{"formula": "LaRhSn", "sg": "#189", "xc": "r2SCAN+rVV10", "bulk elastic modulus [GPa]": 104}
{"formula": "strontium pyroantimonate weberite", "xc": "r2SCAN+U", "bulk elastic modulus [GPa]": 149}
{"formula": "In3VO6", "sg": "#206", "xc": "DFT-r2SCAN", "bulk elastic modulus [GPa]": 177}
{"formula": "ZrMn6Ge6", "sg": "#191", "xc": "DFT-r2SCAN", "bulk elastic modulus [GPa]": 144}
{"formula": "ScZrOsIr", "sg": "#216", "xc": "DFT-r2SCAN", "bulk elastic modulus [GPa]": 199}
{"formula": "Fe2Co3Ga", "sg": "P-3m1", "xc": "DFT-PBEsol", "bulk elastic modulus [GPa]": 214}
{"formula": "SrAl2O(BO3)2", "sg": "#167", "xc": "DFT-r2SCAN", "bulk elastic modulus [GPa]": 104}
{"formula": "K2NaTiOF5", "sg": "#107", "xc": "DFT-r2SCAN", "bulk elastic modulus [GPa]": 50}
{"formula": "Rh2Au", "sg": "#164", "xc": "DFT-r2SCAN", "bulk elastic modulus [GPa]": 222}
{"formula": "YBiSe3", "sg": "#160", "xc": "DFT-r2SCAN", "bulk elastic modulus [GPa]": 25}
{"formula": "SrMnAsF", "sg": "#129", "xc": "DFT-r2SCAN", "bulk elastic modulus [GPa]": 58}
{"formula": "La3InTe6", "sg": "#36", "xc": "DFT-r2SCAN", "bulk elastic modulus [GPa]": 37}
{"formula": "ErTeI", "sg": "#59", "xc": "r2SCAN+rVV10", "bulk elastic modulus [GPa]": 23}
{"formula": "CaAsP2", "sg": "#2", "xc": "DFT-r2SCAN", "bulk elastic modulus [GPa]": 52}
{"formula": "Y3As2Te", "sg": "#71", "xc": "r2SCAN+rVV10", "bulk elastic modulus [GPa]": 78}
{"formula": "Co2GeAs", "sg": "#14", "xc": "DFT-PBEsol", "bulk elastic modulus [GPa]": 182}
{"formula": "Ca2RuIrO6", "sg": "#12", "xc": "DFT-r2SCAN", "bulk elastic modulus [GPa]": 177}
{"formula": "Tm5Rh4Ge10", "sg": "P4/mbm", "xc": "DFT-r2SCAN", "bulk elastic modulus [GPa]": 121}
{"formula": "SrNiSn2", "sg": "#63", "xc": "r2SCAN+rVV10", "bulk elastic modulus [GPa]": 67}
{"formula": "Sc5GeTe4", "sg": "#166", "xc": "r2SCAN+rVV10", "bulk elastic modulus [GPa]": 71}
{"formula": "CdInCrS4", "sg": "Imma", "xc": "DFT-r2SCAN", "bulk elastic modulus [GPa]": 79}
{"formula": "ThHfN2", "sg": "#141", "xc": "DFT-r2SCAN", "bulk elastic modulus [GPa]": 217}
{"formula": "SrCaPd", "sg": "P21/c", "xc": "DFT-r2SCAN", "bulk elastic modulus [GPa]": 28}
{"formula": "cubic perovskite SrNbO3", "sg": "Pm-3m", "xc": "DFT-r2SCAN", "bulk elastic modulus [GPa]": 190}